Calculated properties

compound	symmetry	system	method	remark	result
I adatoms on the mixed Ru–Si-terminated (110) surface of CsCl-type RuSi	-	cell cross-section 0.97 nm^2	rev-vdW-DF2	-	work function (1.0 per nm²) 5.11 eV; mean Bader charge per adsorbate (1.0 per nm²) -0.23 e; work function (2.1 per nm²) 5.20 eV; mean Bader charge per adsorbate (2.1 per nm²) -0.24 e; work function (3.1 per nm²) 5.03 eV; mean Bader charge per adsorbate (3.1 per nm²) -0.23 e
BaPdSn3	I4mm	r2SCAN structure	LAK	-	product ρλ of resistivity and mean free path (constant mean free path, along a) 17.5 ×10⁻¹⁶ Ω m²; product ρλ of resistivity and mean free path (constant mean free path, along c) 26.4 ×10⁻¹⁶ Ω m²; product ρλ of resistivity and mean free path (constant mean free path, from the conductivity's mean over directions) 19.7 ×10⁻¹⁶ Ω m²
rutile magnesium fluoride	P42/mnm	W_Mg	DFT (r2SCAN)	the spin is unsure	local moment on the W atom (charge +3, in its PAW sphere) 0.89 μB; local moment on the W atom (charge +2, in its PAW sphere) 1.78 μB; local moment on the W atom (charge +1, in its PAW sphere) 2.67 μB; local moment on the W atom (charge 0, in its PAW sphere) 1.82 μB; local moment on the W atom (charge -2, in its PAW sphere) 3.34 μB
HfZrO4	Pc	Cu migration by the interstitial mechanism, an ordered alloy, path: the lowest for long-range travel along one line, charge +1	hybrid DFT (HSE06)	a rival form or path lies close; not checked against measurements	lowest principal value of the saddle's elastic dipole less the ground state's orientation average (positive if it expands the crystal) -2.8 eV; middle principal value of the saddle's elastic dipole less the ground state's orientation average (positive if it expands the crystal) 1.9 eV; highest principal value of the saddle's elastic dipole less the ground state's orientation average (positive if it expands the crystal) 14.0 eV
wurtzite-structure ZnO with 75% of its cation sites occupied by Mg	-	zero external stress, single Mg36Zn12O48 SQS cell, concerted ferroelectric switching via layered hexagonal geometry	HSE06 on r2SCAN+rVV10 geometries	-	computed band gap (at the transition state) 4.27 eV
SiCl(CH3)2* → SiClCH3* + CH3* on Mo(110)	-	-	harmonic transition-state theory on rev-vdW-DF2	this method missed its lab check on barriers; only an estimate, as no saddle converged; a reactant or product has no intact minimum	log10 of the backward rate constant in s⁻¹ (300 °C, per site at unit coverages) 7.9
non-crystalline Al2O3 with 7.2 surface OH groups per square nanometer	-	reaction MoCl5 → MoCl4* + Cl* at a full inhibitor layer of phenol (bound by phenol + OH* → C6H5O* + H2O; 3.6 per nm²), less one molecule per cell,, simulation cell cross-section 1.11 nm²	r2SCAN+rVV10	not checked against measurements; from a constrained structure, not a true saddle; one patch of a glass that a learned potential made; the slab has a lower form	transition-state energy (relative to the separated reactants) -0.03 eV; activation barrier (from the adsorbed state) 1.28 eV; shift of the transition-state energy by the inhibitor (inhibited less uninhibited surface, each at its best site) 1.74 eV
reaction SeCl(SH)(g) + e⁻ → SeCl(g) + SH⁺(g) + 2e⁻	-	-	ωB97M-V//ωB97X-D3(BJ)	not checked against measurements	thermochemical threshold energy at 0 K 12.74 eV